Simulation summary

| Formula | System | Method | Remark | Ga 1s binding energy shift without final-state effects, relative to the Ga average in the defect-free film [eV] | Initial-state ΔBE(Ga 1s) vs. the same atom without the defect [eV] |
|---|---|---|---|---|---|
| amorphous InGaZnO4 (cooled at 270 K/ps) | Ga atom (bonded to 5 O; 3.96 Å from the defect) at an O vacancy holding one H (charge -1; as H on metal; the missing O was bonded to 1 In, 1 Ga and 2 Zn; nearest metals Zn at 1.7 Å, Zn at 1.8 Å, Ga at 1.8 Å, In at 2.6 Å and Zn at 3.3 Å) | DFT-r2SCAN | not checked against measurements; a learned potential made the glass; it may ionize in a larger cell; metals trap two of the electrons, and in HSE06 such forms are almost never as stable as charge +1; without the cell's charged background, about 0.2 eV higher per unit of positive charge; with the core hole its sign may differ | -0.29 | -0.18 |